{"compound": "monoclinic YNiAu(001)", "space_group": "#14", "system": "13.7 Å film", "method": "rVV10", "density of states N(E) averaged over approximately E_F ± 0.2 eV [states/eV per atom]": 0.678}
{"compound": "hexagonal Ta2NbN3", "space_group": "#194", "method": "TM", "density of states N(E) averaged over approximately E_F ± 0.4 eV [states/eV per atom]": 0.270}
{"compound": "rhombohedral Cs5AuAs2(11-20)", "space_group": "#166", "system": "6.1 Å film", "method": "DFT-HSE06", "IP [eV]": 1.4}
{"compound": "Ga3Se4", "space_group": "P-43m", "system": "neutral C interstitial, 28-atom cell, Se-rich", "method": "DFT-r2SCAN", "remark": "doubtful: it includes the strain energy of another functional's geometry", "ΔE_f [eV]": 2.2}
{"compound": "cubic Li4HF3", "space_group": "#221", "system": "neutral F vacancy defect, 32-atom cell", "method": "DFT-r2SCAN", "computed maximum bandgap in the neighbourhood of the Fermi energy [eV]": 3.441, "computed gap between the highest occupied and lowest unoccupied levels [eV]": 1.617}
{"compound": "monoclinic AgZn4(100)", "space_group": "#12", "system": "11.8 Å film", "method": "DFT-r2SCAN", "surface energy per unit area [J m-2]": 0.8}
{"compound": "tetragonal Mg9In4", "space_group": "#87", "system": "neutral Mg vacancy defect (site 1 of 3), 39-atom cell", "method": "DFT-r2SCAN", "mean radial displacement of the defect's first coordination shell (positive outward) [Å]": -0.041, "maximum host-atom displacement [Å]": 0.069}
{"compound": "tetragonal Rh5Zn(101)", "space_group": "#123", "system": "10.5 Å film", "method": "DFT-HSE06", "WF [eV]": 4.6}